Simulation summary

HSE06 run on rhombohedral perovskite LaAlO3, Nb_{La} finished: highest stable charge state = 2 e
HSE06 run on tetragonal GeO2, Co_{i} (remark: a further charge may be stable; a lower state may be missing; this method missed its lab check) finished: highest stable charge state = 3 e, lowest value of q among the stable charge states = 0.00 e
r2SCAN+rVV10 with HSE06 band edges run on AlSb (F-43m), Ba on Al's site (remark: this method missed its lab check) finished: highest stable charge state = 1 e, lowest value of q among the stable charge states = -1 e
r2SCAN with HSE06 band edges run on cubic BN, Br_{N} finished: highest stable charge state = 2 e